At the r2SCAN+rVV10//rev-vdW-DF2 level, the AlH₃ adsorbate on the Al/Co-terminated CoAl(110) facet (remark: the same calculation in rev-vdW-DF2 missed its lab check; the slab's lower magnetic state isn't used) shows an energy of adsorption (negative = exothermic) of -4.16 eV and a formation energy from bulk Al and gaseous H₂ of -2.61 eV.

At the r2SCAN+rVV10//rev-vdW-DF2 level, HCOO-covered Mo(111) (1.2 nm² of surface per periodic cell) (remark: the surface itself rearranges; at best metastable in rev-vdW-DF2; a forced packing, past saturation) shows an average formation energy per adsorbate at a coverage of 13.3 nm⁻², relative to gas-phase H₂O, CH₄ and H₂ of 1.56 eV.

At the DD-RSH-CAM level, Sr on the Ga site in beta-gallium oxide (Wyckoff letter i, multiplicity 4, bonded to 6 O, mean bond length 2.00 Å) (remark: a lower state may be missing; this method missed its lab check on levels) shows a zero-phonon line for electron capture in charge state 0 of 3.66 eV, a reorganisation energy λ for electron capture by a centre of charge 0 of 1.39 eV, an average phonon energy for electron capture in charge state 0 of 53 meV, a lower-bound Huang-Rhys factor for capture of an electron by the defect with charge 0 of 26.0, a configuration-coordinate crossing-point barrier for electron capture by the 0 charge state of 0.93 eV and an Eem (radiative e⁻ capture, initial charge 0) of 2.27 eV.

At the rev-vdW-DF2 on r2SCAN+rVV10 geometries level, the reaction Si-O + H2 → Si-H + H-O of one molecule with one Si-O bond in amorphous SiO₂ with one OH group per six Si atoms (Si₃₆O₇₅H₆ model) (one typical bond, r = 1.61 Å, θ(Si–O–Si) = 134°, nearest neighbors of attacked Si: 4 O, of leaving O: 2 Si) (remark: the same calculation in r2SCAN+rVV10 missed its lab check on reaction energies; the glass is a bond-switching model) shows a net reaction energy E_rxn (reference: molecule in vacuum and empty glass matrix, negative values favorable) of 1.32 eV.

At the RPBE//r2SCAN+rVV10 level, the reaction O-Ga(NMe2)2* + H2O → O-Ga(NMe2)(OH)* + HNMe2 (co-reactant's ligand exchange; following O-H* + Ga(NMe2)3 → O-Ga(NMe2)2* + HNMe2; the grafted Ga is bonded to one O and one OH of the surface) on a-InGaZnO₄ surface, OH coverage 6.9 nm⁻² (cell cross-section 1.16 nm² parallel to the surface) (remark: r2SCAN+rVV10 missed its lab check on barriers; a higher saddle may lie on the way; a lower path may exist; one patch of a glass that a learned potential made) shows an activation barrier from the adsorbed state of 0.56 eV, a ΔE‡ measured from the infinitely separated reactants of 0.35 eV and a reverse barrier height with respect to the products in their adsorbed state of 0.40 eV.

At the r2SCAN level, a Ga atom (bonded to 4 O; 3.56 Å from the defect) at interstitial H (charge -1; as H on metal; nearest metals Zn at 1.7 Å, Zn at 1.9 Å, Ga at 2.4 Å, Ga at 3.2 Å and Zn at 3.3 Å) in a-GaZnO (Ga:Zn = 1:1) (remark: not checked against measurements; a learned potential made the glass; usually not the lowest form at this charge; without the cell's charged background, about 0.2 eV higher per unit of positive charge; with the core hole its sign may differ) shows an initial-state Ga 1s core-level binding energy shift relative to the Ga average in the defect-free film of -0.39 eV and an initial-state Ga 1s core-level binding energy shift relative to the same atom in the defect-free structure of -0.07 eV.

At the HSE06-D3(BJ)//r2SCAN+rVV10 with a ωB97M-V cluster correction level, the etch step (*Si)SiF3 + HF(g) + H2O(g) → *SiH + H2O(g) + SiF4(g) (HF breaking the last Si-Si back bond, with H2O as the proton's relay) on Si(111):H (1 H per top Si) (computational cell spanning 1.15 nm² in the surface plane) (remark: r2SCAN+rVV10 missed its lab check on barriers; a lower path may exist) shows an energy barrier from the adsorbed reactants to the transition state of 1.64 eV, a transition-state energy minus the sum of the isolated reactant energies of 0.94 eV and an energy barrier for the back reaction from the adsorbed product complex of 2.45 eV.

According to r2SCAN+rVV10, the reaction RuO4 → RuO3* + O* at a full inhibitor layer of acetylacetone (enol) (bound by Hacac → C5H7O2* + ½ H2; 2.5 per nm²), less one molecule per cell, on bare Ru(0001) (1.57 nm² cell) has a d_short(Ru-O) of the reacting pairs at the TS of 2.02 angstrom and a d_long(Ru-O) of the reacting pairs at the TS of 2.29 angstrom.